Calculated properties

When the (041) surface plane of orthorhombic Fe<sub>2</sub>CoPt<sub>5</sub> in No. 55 is calculated with r²SCAN (remark: on (041), C next to Pt, O to Co and Fe), the CO<sub>2</sub> dissociation barrier relative to the adsorbed molecule at the r2SCAN level is 0.34 eV.